According to PBEsol on HSE06 geometries, Mg replacing Ti next to a H interstitial in anatase TiO2 [I41/amd, No. 141] (charge 0, spin 1/2, about Cs symmetry, nucleus: O with 3 Ti at 1.93 to 1.99 Å, 2.71 Å from the atom with the most spin, mean of 2 alike) (remark: this charge is never the stable one) has a ¹⁷O A_iso of -7.47 MHz, an anisotropic part b of the ¹⁷O hyperfine interaction (A∥ = a_iso + 2b) of -9.93 MHz, an electric quadrupole interaction constant eQV_zz/h of O-17 of -1.07 MHz and a spin density integrated over the atom's Voronoi cell of 0.063 electrons.
According to r²SCAN (VASP), Cu_Ag at the ISF on the (111) plane in Ag [Fm-3m, No. 225] (referenced to the corresponding site in the bulk crystal) (remark: not checked against measurements) has a site energy ΔE in a hexagonal (ABA) stacking environment, 1.2 Å from the central plane of the planar defect of 0.007 eV, a relative energy of the site with local cubic stacking at a distance of 3.6 Å from the middle of the fault of 0.004 eV, a relative energy of the site with local cubic stacking at a distance of 5.9 Å from the middle of the fault of 0.001 eV and a relative energy of the site with local cubic stacking at a distance of 10.7 Å from the middle of the fault of 0.001 eV.
At the HISS level, N on Si's site next to interstitial C in diamond cubic Si [Fd-3m] (net spin 0 μB at charge +1 and 1 μB at charge 0) (remark: such values missed their lab check) shows a reorganization energy in charge state +1, from the optimized geometry of charge state 0 of 0.29 eV, a HR factor, q = +1, starting at the q = 0 geometry of 10, an accepting-mode phonon energy ħΩ for charge state +1, along the +1/0 configuration coordinate of 29 meV, a reorganization energy in charge state 0, from the optimized geometry of charge state +1 of 0.19 eV, a HR factor, q = 0, starting at the q = +1 geometry of 5.9 and an accepting-mode phonon energy ħΩ for charge state 0, along the +1/0 configuration coordinate of 32 meV.
According to HSE06, an As vacancy near the interface of pseudomorphic In0.5Ga0.5As on InP(001) (depth in In0.5Ga0.5As = 3.7 Å relative to interface 1, first-shell neighbours 2×Ga, 2×In) (remark: one site in one model; one charge is only metastable; this method missed its lab check) has an optical (vertical) defect level for charge +1 → 0, referenced to the valence band edge of In0.5Ga0.5As of 1.18 eV, an E(q = 0, geometry of q = +1) − E(q = 0, relaxed geometry) of 0.40 eV, an optical (vertical) defect level for charge 0 → +1, referenced to the valence band edge of In0.5Ga0.5As of 0.38 eV, an E(q = +1, geometry of q = 0) − E(q = +1, relaxed geometry) of 0.41 eV and a mass-weighted displacement ΔQ between charge states +1 and 0 of 6.1 amu^½ Å.
At the PBEsol level, a single Co adatom on Cu(111) with a quarter monolayer of Cl (remark: the same calculation in r2SCAN+rVV10 missed its lab check on metal adatoms; the added element's arrangement is assumed) shows an adatom binding energy relative to the free atom (negative = bound) of -4.397 eV.
According to LC-ωPBE-D3(BJ)/SMD//B3LYP-D4, aqueous-phase Si–H bond breaking induced by NH2O⁻ in the Si(GeH3)3–H cluster representing SiGe (microsolvated by 3 extra waters, 1 mol/L etchant, associative route) (remark: this method missed its lab check) has a largest free energy barrier at 25 °C measured from the reactants or any preceding minimum of 77.4 kJ/mol and a log10 of the per-bond transition state theory rate in s⁻¹ at 25 °C in 1 M etchant of -0.8.
According to LAK with a full core hole on r²SCAN geometries, an O atom (neighbours Ga at 1.85 Å (which has 4 O), Zn at 1.86 Å (4 O), In at 2.06 Å (5 O); 2.32 Å from the defect) at an O vacancy (charge +2; the missing O was bonded to 1 In, 2 Ga and 1 Zn; nearest metals In at 2.3 Å, Zn at 2.4 Å, Ga at 2.6 Å, Ga at 2.7 Å and Ga at 3.1 Å) in amorphous oxide with a metal composition of In:Ga:Zn = 3:2:1 (smeared by 1 eV, energy axis anchored to the peak position measured for ZnO) (remark: not checked against measurements; a learned potential made the glass) has an O K-edge absorption cross section at the 1st of 2 peaks of 0.96 Mb and an O K-edge absorption cross section at the 2nd of 2 peaks of 0.95 Mb.
According to r2SCAN, interstitial hydrogen in amorphous gallium tin oxide (Ga:Sn = 1:1) (OH species in charge state +1, O–Ga bond length 2.00 Å, O–Sn bond length 2.04 Å, nonbonded H···O 1.89 Å to the next O) (remark: a learned potential made the glass; this method's wavenumbers just missed their lab check) has a harmonic O-H stretching frequency of 3535 cm⁻¹, a R_O-H of 0.977 Å and a Bader net charge on hydrogen of 0.61 e.